Computed values

According to HISS, magnesium on the indium site with added hydrogen near the interface of a-HfO2 on a-In2O3 (at a depth of 3.0 Å in amorphous In2O3 from interface 1) (remark: one site in one model; not checked against measurements) has a detachment energy of hydrogen as a free atom, with the charge state staying at 0 of 5.51 eV and an energy gain on capture of a free H atom (positive if bound), Fermi level at the a-In2O3 conduction band minimum of 3.65 eV.
At the RPBE-D3//r2SCAN+rVV10 level, SiMe2(NMe2)2 adsorbed on Si0.5Ge0.5(100)-(2×1), with one H on each dimer atom (not dissociated, surface concentration 0.82E14 cm-2) (remark: not checked against measurements; one random arrangement of the alloy) shows an adsorbate binding energy Eb (more negative = stronger binding) of -0.52 eV.
According to r2SCAN+rVV10 on rescaled rev-vdW-DF2 geometries, Al substituting for one Ni atom at a depth of 3.8 Å in Si-terminated NiSi2(111) (remark: the same calculation in rev-vdW-DF2 missed its lab check on pure metals; metastable, as a structure with a displaced host atom lies lower) has a substitution energy ΔE_sub (Al source: solid Al, Ni sink: bulk ferromagnetic Ni) of 3.43 eV.
At the HSE06 on r2SCAN geometries level, antimony-doped 4H-SiC (P6_3mc) containing 3.0×10²¹ cm⁻³ of substitutional Sb_Si (6.25% of that sublattice) (dopants: neutral and periodic, site: quasi-cubic, neighbors: 4 C, lattice: undoped r2SCAN, site symmetry: 3m, SOC: off) (remark: not checked against measurements; another form is close in energy, and other methods may prefer it) shows a dopant-induced shift of the lowest CBM sublevel of -0.319 eV, a spectral weight (split conduction band edge, lowest level) of 77 %, a ΔEC on doping, 2nd-lowest sublevel of the split edge of -0.154 eV, a CB-edge spectral weight in the 2nd-lowest split level of 8 %, an energy shift due to doping of the third-lowest-lying level of the split conduction band bottom of -0.047 eV and a spectral weight of the third-lowest level into which the conduction band edge splits of 12 %.